{"formula": "CH3CHCH2 adsorbed on Ir(100)", "xc": "rev-vdW-DF2", "smallest bond length between C of the adsorbate and Ir of the surface [Å]": 2.14, "r_max(C–H), adsorbate-internal bonds [Å]": 1.11, "longest C-C bond length in the adsorbate [Å]": 1.52}